[LAK ΔSCF on r2SCAN geometries] low-density amorphous InGaZnO4 (5.24 g/cm³), metal with a share of the trapped electrons at an O vacancy holding one H (charge -1; with two electrons trapped on metals) (remark: not checked against measurements; a learned potential made the glass; some sites may ionize in a larger cell; most sites are probably less stable than at charge +1): Ga 2p ΔBE spread (1σ over the 11 selected sites that are Ga) = 0.25 eV, Zn 2p ΔBE spread (1σ over the 11 selected sites that are Zn) = 0.35 eV